| Crystal | Symmetry | System | Theory | Result |
|---|---|---|---|---|
| La2ZnVO6 (11-20) | R-3, #148 | 5.6 Å thick layer | r²SCAN+D3(BJ) | computed band gap 1.11 eV |
| RuCo2Ni2 (100) | C2/m, #12 | 7.2 Å thick layer | HISS | magnetization M 1.58 μB per atom |
| CoGa2 | P21/m, #11 | - | r2SCAN | DOS within ~0.4 eV of E_F 0.375 states/eV per atom |
| Au5CuSn6 (10-10) | P-31m, #162 | 6.4 Å thick layer | optPBE-vdW | DOS within ~0.2 eV of E_F 0.615 states/eV per atom |
| BaMgIn3 (100) | I-4m2, #119 | 9.5 Å thick layer | vdW-DF-C09 | electron work function 3.07 eV |
| Pd5Al2 (001) | C2/c, #15 | 10.7 Å thick layer | r2SCAN | electron work function 4.57 eV |
| WTa2Nb4 | C2/m, #12 | - | r2SCAN | volumetric mass density 12.32 g/cm³; average nearest-neighbor distance 2.793 Å; lattice parameter a 18.76 Å; lattice parameter b 4.646 Å; c-axis lattice parameter 2.853 Å; cell angle beta (conventional cell) 96.10 degrees |
| ZrMoZn4 | F-43m, #216 | neutral zirconium-on-zinc antisite, supercell size: 24 atoms, reference: pure elements | r2SCAN | formation energy E_f 1.41 eV |